DFT results

bare Al(111), ordered monolayer of the phosphonic acid C11H23O3P (R-PO(OH)2 → RPO3H* + ½ H2, R = undec-10-enyl), 4.84 molecules per nm², 1 per cell by BEEF-vdW on rev-vdW-DF2 geometries (remark: not checked against measurements; a thicker slab binds a little more weakly) -> reaction energy per molecule (from the uncoated surface and the gas, negative if favourable) -2.69 eV
bare monoclinic ZrO2(001), ordered monolayer of the alcohol C18H38O (R-OH → RO* + H*, R = octadecyl, H* on a surface anion), 2.48 molecules per nm², 2 per cell by rev-vdW-DF2 (remark: not checked against measurements; the surface may rebuild to a lower form) -> reaction energy per molecule (from the uncoated surface and the gas, negative if favourable) -3.38 eV, reaction energy per area (from the uncoated surface and the gas, negative if favourable) -8.4 eV/nm²
unmodified GaN (10-10) surface, ordered monolayer of the thiol C11H22S (R-SH → RS* + H*, R = undec-10-enyl, H* on a surface anion), surface density 3.04 molecules per nm², 1 in each cell by optB88-vdW on rev-vdW-DF2 geometries (remark: not checked against measurements) -> reaction energy per molecule (from the uncoated surface and the gas, negative if favourable) -3.97 eV
bare (0001) surface of α-Al2O3, ordered monolayer of the carboxylic acid C7H5F9O2 (R-COOH → RCOO* + H*, R = 1H,1H,2H,2H-perfluorohexyl, H* on a surface anion), surface density 2.04 molecules per nm², 2 in each cell by r²SCAN+rVV10 on rev-vdW-DF2 geometries (remark: not checked against measurements; includes a rearrangement of the surface; a surface atom has sunk, which raises the work function, and another form may be as low) -> reaction energy per molecule (from the uncoated surface and the gas, negative if favourable) -3.09 eV
bare Ir(111) substrate, ordered monolayer of the phosphonic acid C12H27O3P (R-PO(OH)2 → RPO3* + H2, R = dodecyl), surface density 5.24 molecules per nm², 1 in each cell by r²SCAN+rVV10 on rev-vdW-DF2 geometries (remark: not checked against measurements; a thicker slab probably binds a little more strongly) -> reaction energy per molecule (from the uncoated surface and the gas, negative if favourable) -2.04 eV
bare Ni(111) substrate, ordered monolayer of the thiol C11H24S (R-SH → RS* + ½ H2, R = undecyl), surface density 4.81 molecules per nm², 1 in each cell by BEEF-vdW on rev-vdW-DF2 geometries (remark: not checked against measurements) -> reaction energy per molecule (from the uncoated surface and the gas, negative if favourable) -1.85 eV, work function of the uncoated surface 5.28 eV
bare monoclinic HfO2(001) substrate, ordered monolayer of the carboxylic acid C12H25NO2 (R-COOH → RCOO* + H*, R = 11-aminoundecyl, H* on a surface anion), surface density 2.53 molecules per nm², 2 in each cell by r²SCAN+rVV10 on rev-vdW-DF2 geometries (remark: not checked against measurements; the surface may rebuild to a lower form; includes a rearrangement of the surface) -> reaction energy per molecule (from the uncoated surface and the gas, negative if favourable) -3.77 eV
bare tetragonal SrTiO3(001), TiO2-ended, ordered monolayer of the thiol C6H6S (R-SH → RS* + H*, R = phenyl, H* on a surface anion), surface density 3.3 molecules per nm², 1 in each cell by rev-vdW-DF2 (remark: not checked against measurements) -> reaction energy per molecule (from the uncoated surface and the gas, negative if favourable) -1.43 eV, reaction energy per area (from the uncoated surface and the gas, negative if favourable) -4.7 eV/nm²
unmodified NiAl (110) surface, ordered monolayer of the phosphonic acid C10H6F17O3P (R-PO(OH)2 → RPO3* + H2, R = 1H,1H,2H,2H-perfluorodecyl), surface density 2.89 molecules per nm², 1 in each cell by r²SCAN+rVV10 on rev-vdW-DF2 geometries (remark: not checked against measurements) -> reaction energy per molecule (from the uncoated surface and the gas, negative if favourable) -3.02 eV, work function of the uncoated surface 4.88 eV
pristine (110) surface of rutile SnO2, ordered monolayer of the carboxylic acid C12H24O2 (R-COOH → RCOO* + H*, R = undecyl, H* on a surface anion), surface density 3.11 molecules per nm², 2 in each cell by rev-vdW-DF2 (remark: not checked against measurements; sensitive to the slab's thickness) -> reaction energy per molecule (from the uncoated surface and the gas, negative if favourable) -3.10 eV, reaction energy per area (from the uncoated surface and the gas, negative if favourable) -9.6 eV/nm²
bare Mo(110), ordered monolayer of the phosphonic acid C7H9O3P (R-PO(OH)2 → RPO3H* + ½ H2, R = benzyl), 4.77 molecules per nm², 2 per cell by BEEF-vdW on rev-vdW-DF2 geometries (remark: not checked against measurements) -> reaction energy per molecule (from the uncoated surface and the gas, negative if favourable) -2.21 eV, work function of the uncoated surface 4.79 eV
bare hexagonal La2O3(0001), ordered monolayer of the alcohol C4H10O (R-OH → RO* + H*, R = butyl, H* on a surface anion), 2.99 molecules per nm², 2 per cell by BEEF-vdW on rev-vdW-DF2 geometries (remark: not checked against measurements; includes a rearrangement of the surface) -> reaction energy per molecule (from the uncoated surface and the gas, negative if favourable) -1.02 eV
bare Au(111) substrate, ordered monolayer of the phosphonic acid C2H7O3P (R-PO(OH)2 → RPO3H* + ½ H2, R = ethyl), surface density 3.43 molecules per nm², 1 in each cell by optB88-vdW on rev-vdW-DF2 geometries (remark: not checked against measurements; without the herringbone reconstruction) -> reaction energy per molecule (from the uncoated surface and the gas, negative if favourable) -0.67 eV
bare Ti(0001) substrate, ordered monolayer of the amine C10H6F17N (R-NH2 → RNH2*, R = 1H,1H,2H,2H-perfluorodecyl), surface density 2.69 molecules per nm², 1 in each cell by BEEF-vdW on rev-vdW-DF2 geometries (remark: not checked against measurements; r2SCAN+rVV10's magnetism here may be an artefact; without spin, though the layer may be magnetic) -> reaction energy per molecule (from the uncoated surface and the gas, negative if favourable) -1.75 eV
unmodified TiN (100) surface, ordered monolayer of the phosphonic acid C18H39O3P (R-PO(OH)2 → RPO3H* + ½ H2, R = octadecyl), surface density 4.48 molecules per nm², 2 in each cell by rev-vdW-DF2 (remark: not checked against measurements) -> reaction energy per molecule (from the uncoated surface and the gas, negative if favourable) -4.55 eV, reaction energy per area (from the uncoated surface and the gas, negative if favourable) -20.4 eV/nm², work function of the uncoated surface 3.20 eV
unmodified RuAl (110) surface, ordered monolayer of the phosphonic acid C10H6F17O3P (R-PO(OH)2 → RPO3H* + ½ H2, R = 1H,1H,2H,2H-perfluorodecyl), surface density 3.19 molecules per nm², 2 in each cell by r²SCAN+rVV10 on rev-vdW-DF2 geometries (remark: not checked against measurements; r2SCAN+rVV10's magnetism here may be an artefact) -> reaction energy per molecule (from the uncoated surface and the gas, negative if favourable) -2.76 eV, work function of the uncoated surface 4.82 eV
bare Ta(110) substrate, ordered monolayer of the phosphonic acid C2H7O3P (R-PO(OH)2 → RPO3H* + ½ H2, R = ethyl), surface density 3.72 molecules per nm², 2 in each cell by optB88-vdW on rev-vdW-DF2 geometries (remark: not checked against measurements) -> reaction energy per molecule (from the uncoated surface and the gas, negative if favourable) -3.28 eV
bare Rh(111) substrate, ordered monolayer of the sulfonic acid C8H18O3S (R-SO3H → RSO3* + ½ H2, R = octyl), surface density 3.22 molecules per nm², 1 in each cell by r²SCAN+rVV10 on rev-vdW-DF2 geometries (remark: not checked against measurements) -> reaction energy per molecule (from the uncoated surface and the gas, negative if favourable) -1.98 eV, work function of the uncoated surface 5.25 eV
hydroxylated wurtzite ZnO(0001), with 5.6 bridging OH per nm², ordered monolayer of the silanetriol C10H7F17O3Si (O-H* + R-Si(OH)3 → O-Si(OH)2R* + H2O, R = 1H,1H,2H,2H-perfluorodecyl), 2.77 molecules per nm², 1 per cell by BEEF-vdW on rev-vdW-DF2 geometries (remark: not checked against measurements; the polar slab has an unscreened field; the silanes aren't cross-linked; protons moved, so the layer isn't quite the equation's product; includes a rearrangement of the surface) -> reaction energy per molecule (from the uncoated surface and the gas, negative if favourable) -2.34 eV
unmodified ZrN (100) surface, ordered monolayer of the thiol C6H6S (R-SH → RS* + ½ H2, R = phenyl), surface density 3.18 molecules per nm², 1 in each cell by BEEF-vdW on rev-vdW-DF2 geometries (remark: not checked against measurements) -> reaction energy per molecule (from the uncoated surface and the gas, negative if favourable) -1.92 eV, work function of the uncoated surface 2.71 eV
unmodified MgO (100) surface, ordered monolayer of the sulfonic acid C6H6O3S (R-SO3H → RSO3* + H*, R = phenyl, H* on a surface anion), surface density 4.55 molecules per nm², 2 in each cell by rev-vdW-DF2 (remark: not checked against measurements) -> reaction energy per molecule (from the uncoated surface and the gas, negative if favourable) -2.10 eV, reaction energy per area (from the uncoated surface and the gas, negative if favourable) -9.5 eV/nm²
bare Cu(110) substrate, ordered monolayer of the amine C18H39N (R-NH2 → RNH2*, R = octadecyl), surface density 3.72 molecules per nm², 1 in each cell by r²SCAN+rVV10 on rev-vdW-DF2 geometries (remark: not checked against measurements; a thicker slab binds a little more weakly) -> reaction energy per molecule (from the uncoated surface and the gas, negative if favourable) -2.39 eV
(0001)-oriented alpha-quartz SiO2 substrate with 9.7 geminal surface hydroxyls per nm², ordered monolayer of the aminosilane C10H16F9NSi (O-H* + R-SiMe2(NMe2) → O-SiMe2R* + HNMe2, R = 1H,1H,2H,2H-perfluorohexyl), surface density 3.25 molecules per nm², 2 in each cell by rev-vdW-DF2 (remark: not checked against measurements) -> reaction energy per molecule (from the uncoated surface and the gas, negative if favourable) -0.25 eV, reaction energy per area (from the uncoated surface and the gas, negative if favourable) -0.8 eV/nm²
bare β-Ga2O3(010), ordered monolayer of the alcohol C8H18O (R-OH → RO* + H*, R = octyl, H* on a surface anion), surface density 4.37 molecules per nm², 3 in each cell by BEEF-vdW on rev-vdW-DF2 geometries (remark: not checked against measurements; the uncoated surface has a lower, rebuilt form) -> reaction energy per molecule (from the uncoated surface and the gas, negative if favourable) -1.94 eV